Calculated properties

At the HSE level, the (100) facet of orthorhombic iridium monoboride [#62] (11.5 Å film) shows a theoretical E_gap of 0.00 eV.

According to HISS, the (001) facet of orthorhombic yttrium sesquitelluride [#70] (12.9 Å film) has a theoretical E_gap of 2.04 eV.